{"compound": "CrAu₂Ni", "space_group": "No. 119", "system": "-1.2% strain applied along the [110] axis", "method": "MACE-MPA-0 (machine-learned potential)", "energy relative to the unstrained structure [meV/atom]": 1.170, "uniaxial stress (+ tensile, − compressive) [GPa]": -2.070}
{"compound": "Mn16SnGe", "space_group": "C2/m", "system": "+1.2% uniaxial strain along [010]", "method": "DFT (r2SCAN)", "energy relative to the unstrained structure [meV/atom]": 1.190, "uniaxial stress (+ tensile, − compressive) [GPa]": 2.954}
{"compound": "Fe₃PtNi₄", "space_group": "No. 47", "system": "ε = +1% along [100], all other strain components zero", "method": "PET-OMat-S (machine-learned potential)", "energy relative to the unstrained structure [meV/atom]": 1.110, "uniaxial stress (+ tensile, − compressive) [GPa]": 2.991}
{"compound": "YZnSn", "space_group": "No. 194", "system": "(0001)-plane biaxial strain: +1%", "method": "DFT (r2SCAN)", "remark": "doubtful", "energy relative to the unstrained structure [meV/atom]": 1.871}
{"compound": "Ag₂HgSiS₃Te", "space_group": "No. 8", "system": "(010)-plane biaxial strain: +1%", "method": "PET-OMAD-S (machine-learned potential)", "energy relative to the unstrained structure [meV/atom]": 1.254, "average in-plane normal stress (+ tensile, − compressive) [GPa]": 0.863}
{"compound": "Cu₄Zn₅", "space_group": "No. 139", "system": "(001)-plane biaxial strain: -1%", "method": "DFT (r2SCAN)", "remark": "doubtful", "energy relative to the unstrained structure [meV/atom]": 0.373}
{"compound": "CoGe₂", "space_group": "No. 136", "system": "(001) biaxial strain, ε∥ = +3%, ε⊥ = 0", "method": "PET-OMat-S (machine-learned potential)", "energy relative to the unstrained structure [meV/atom]": 22.96, "average in-plane normal stress (+ tensile, − compressive) [GPa]": 6.729}
{"compound": "Ti₂SnPtS₈", "space_group": "No. 10", "system": "(001)-plane biaxial strain: -0.5%", "method": "r²SCAN+D3(BJ)", "energy relative to the unstrained structure [meV/atom]": 0.574, "average in-plane normal stress (+ tensile, − compressive) [GPa]": -0.829}
{"compound": "ordered Cd₀.₂₅Hg₀.₇₅Te", "space_group": "No. 121", "system": "(100) biaxial strain, ε∥ = +2%, ε⊥ = 0", "method": "DFT (r2SCAN)", "energy relative to the unstrained structure [meV/atom]": 7.107, "average in-plane normal stress (+ tensile, − compressive) [GPa]": 1.541}
{"compound": "ordered ZrPtTe₁.₅Se₂.₅", "space_group": "No. 6", "system": "+0.8% strain applied along the [010] axis", "method": "BEEF-vdW", "energy relative to the unstrained structure [meV/atom]": 0.474, "uniaxial stress (+ tensile, − compressive) [GPa]": 0.678}
{"compound": "Pb₆SSe₄Te", "space_group": "No. 156", "system": "(0001) biaxial strain, ε∥ = +2.4%, ε⊥ = 0", "method": "GFN1-xTB (tight binding)", "energy relative to the unstrained structure [meV/atom]": 16.86, "average in-plane normal stress (+ tensile, − compressive) [GPa]": 4.028}
{"compound": "CdHgZn2Te4", "space_group": "Pm", "system": "+1.2% biaxial strain in the (001) plane", "method": "DFT (PBEsol)", "energy relative to the unstrained structure [meV/atom]": 1.968, "average in-plane normal stress (+ tensile, − compressive) [GPa]": 0.903}
{"compound": "anatase TiO2", "space_group": "I41/amd", "system": "-2% biaxial strain in the (001) plane", "method": "PBEsol+U", "energy relative to the unstrained structure [meV/atom]": 8.901, "average in-plane normal stress (+ tensile, − compressive) [GPa]": -6.012}
{"compound": "ordered W₀.₅Mo₀.₅S₀.₅SeTe₀.₅", "space_group": "No. 156", "system": "(0001)-plane biaxial strain: -1%", "method": "BEEF-vdW", "energy relative to the unstrained structure [meV/atom]": 2.943, "average in-plane normal stress (+ tensile, − compressive) [GPa]": -2.000}
{"compound": "Zr₈Co₃Cu", "space_group": "No. 21", "system": "(010) biaxial strain, ε∥ = +1%, ε⊥ = 0", "method": "EAM (force field)", "energy relative to the unstrained structure [meV/atom]": 3.152, "average in-plane normal stress (+ tensile, − compressive) [GPa]": 2.695}
{"compound": "Ca₄Ni₄Al", "space_group": "No. 12", "system": "(010)-plane biaxial strain: +1.5%", "method": "SevenNet-0 (machine-learned potential)", "energy relative to the unstrained structure [meV/atom]": 1.772, "average in-plane normal stress (+ tensile, − compressive) [GPa]": 0.905}
{"compound": "Cs₂PtF₆", "space_group": "No. 164", "system": "shear strain of +0.75% between the [11̄00] and [112̄0] directions", "method": "DFT (PBEsol)", "energy relative to the unstrained structure [meV/atom]": 0.251, "shearing stress [GPa]": 0.119}
{"compound": "Fe7Al", "space_group": "I4/mmm", "system": "+2.4% biaxial strain in the (001) plane", "method": "DFT-LDA", "energy relative to the unstrained structure [meV/atom]": 9.396, "average in-plane normal stress (+ tensile, − compressive) [GPa]": 5.702}
{"compound": "ordered LaAu₂ZnAl₀.₅Ga₀.₅", "space_group": "No. 21", "system": "shear strain of +3.6% between the [100] and [010] directions", "method": "HSEsol", "energy relative to the unstrained structure [meV/atom]": 2.777, "shearing stress [GPa]": 1.201}
{"compound": "CsGeTaS₅", "space_group": "No. 2", "system": "(001)-plane biaxial strain: +1.2%", "method": "DFT (r2SCAN)", "energy relative to the unstrained structure [meV/atom]": 0.848, "average in-plane normal stress (+ tensile, − compressive) [GPa]": 0.472}
{"compound": "ordered InAs₀.₈₇₅Sb₀.₁₂₅", "space_group": "No. 115", "system": "(001) biaxial strain, ε∥ = +3.6%, ε⊥ = 0", "method": "hybrid DFT (HSE06)", "remark": "doubtful: the k-mesh, or the interpolation on it, may be too coarse", "energy relative to the unstrained structure [meV/atom]": 27.09, "average in-plane normal stress (+ tensile, − compressive) [GPa]": 3.649}
{"compound": "LaPtAlGe", "space_group": "Cmcm", "system": "-2% uniaxial strain along [010]", "method": "MACE-MPA-0 (machine-learned potential)", "energy relative to the unstrained structure [meV/atom]": 2.434, "uniaxial stress (+ tensile, − compressive) [GPa]": -1.848}
{"compound": "CrCu₂ZnN", "space_group": "No. 123", "system": "(001)-plane biaxial strain: -3%", "method": "MACE-MPA-0 (machine-learned potential)", "energy relative to the unstrained structure [meV/atom]": 13.93, "average in-plane normal stress (+ tensile, − compressive) [GPa]": -6.904}
{"compound": "W₆Cu₇", "space_group": "No. 166", "system": "+3% strain applied along the [11̄00] axis", "method": "SevenNet-0 (machine-learned potential)", "energy relative to the unstrained structure [meV/atom]": 4.788, "uniaxial stress (+ tensile, − compressive) [GPa]": 4.857}